We ran r2SCAN+rVV10 on the reaction O-H* + MoO2Br2 → O-MoO2Br* + HBr on a-TiO2 slab with 4.1 surface OH per nm² (1.46 nm² surface unit cell) (remark: one patch of a glass that a learned potential made) and found that its dTS(H–Br) of the bond formed in the reaction is 1.56 Å, its dTS(Mo–O) of the bond formed in the reaction is 2.04 Å, its O–H separation at the saddle point for the bond that breaks is 1.44 Å, its Mo–Br separation at the saddle point for the bond that breaks is 3.53 Å, its lower bound for the imaginary normal-mode frequency of the first-order saddle point is 306 cm-1 and its zero-point correction to the activation energy measured from the separated reactants is -0.09 eV. We ran r2SCAN+rVV10 on the reaction O-H* + HfBr4 → O-HfBr3* + HBr (first ligand exchange) on hydroxylated α-Al2O3(0001), with 15.3 bridging OH per nm² (1.37 nm² cell) and found that its transition-state interatomic distance of the H–Br bond made in the reaction is 1.59 Å, its transition-state interatomic distance of the Hf–O bond made in the reaction is 1.99 Å, its transition-state interatomic distance of the O–H bond broken in the reaction is 1.48 Å, its transition-state interatomic distance of the Hf–Br bond broken in the reaction is 3.65 Å and its νi(TS), lower bound is 379 cm-1. We ran r2SCAN+rVV10 on the reaction H(g) + Br* → HBr(g) (abstraction by a radical) at a surface Si atom on Br-covered Si(001)-2×1 (2.36 nm² cell) and found that its transition-state interatomic distance of the H–Br bond made in the reaction is 1.88 Å, its transition-state interatomic distance of the Si–Br bond broken in the reaction is 2.33 Å and its νi(TS), lower bound is 396 cm-1. When the reaction Br* + H* → HBr (ligand's removal by adsorbed hydrogen; following HBr → Br* + H*) on bare Rh(111) (0.99 nm² cell) is calculated with r2SCAN+rVV10 (remark: r2SCAN+rVV10's magnetism here may be an artefact; the saddle covers only part of the step), the transition-state interatomic distance of the H–Br bond made in the reaction is 3.97 Å, the TS bond length r(H–Rh), shortest of 3 bonds broken in the reaction is 1.84 Å, the TS bond length r(H–Rh), longest of 3 bonds broken in the reaction is 1.84 Å, the TS bond length r(Br–Rh), shortest of 3 bonds broken in the reaction is 2.50 Å, the TS bond length r(Br–Rh), longest of 3 bonds broken in the reaction is 3.23 Å and the νi(TS), lower bound is 48 cm-1. We ran r2SCAN+rVV10 on the reaction O-H* + MoO2Br2 → O-MoO2Br* + HBr on amorphous WO3 surface bearing 4.1 OH groups per square nanometer, a model of the native oxide on W metal (1.46 nm² surface unit cell) (remark: one patch of a glass that a learned potential made) and found that its dTS(H–Br) of the bond formed in the reaction is 1.55 Å, its dTS(Mo–O) of the bond formed in the reaction is 2.09 Å, its O–H separation at the saddle point for the bond that breaks is 1.41 Å, its Mo–Br separation at the saddle point for the bond that breaks is 2.98 Å, its lower bound for the imaginary normal-mode frequency of the first-order saddle point is 358 cm-1 and its zero-point correction to the activation energy measured from the separated reactants is -0.12 eV. When the reaction O-HfBr3* + H2S → O-HfBr2(SH)* + HBr (co-reactant's ligand exchange; following O-H* + HfBr4 → O-HfBr3* + HBr; the grafted Hf is bonded to one O and one OH of the surface) on SiO2(101) surface (α-cristobalite) bearing 4.9 OH/nm² as single silanols (surface cell area 1.63 nm²) is calculated with r2SCAN+rVV10, the transition-state interatomic distance of the H–Br bond made in the reaction is 1.62 Å, the transition-state interatomic distance of the Hf–S bond made in the reaction is 2.56 Å, the transition-state interatomic distance of the S–H bond broken in the reaction is 1.74 Å, the transition-state interatomic distance of the Hf–Br bond broken in the reaction is 3.67 Å and the νi(TS), lower bound is 68 cm-1.